Simulation summary

Task: estimate the rev-vdW-DF2 result for the band of the O-H stretch of hydrogen-bonded OH bonded to Si (one mode per cell) at the reacting site after the step O-HfCl3* + H2S → O-HfCl2(SH)* + HCl (earlier: HfCl4 binds at O-H and loses Cl as HCl) on α-cristobalite SiO2(101) surface with 4.9 single silanol groups per nm² (1.6 nm² surface cell) (remark: not checked against measurements; the product may have lower forms).
Answer: infrared intensity I_⊥ (per cell, field perpendicular to the surface plane) 230 km/mol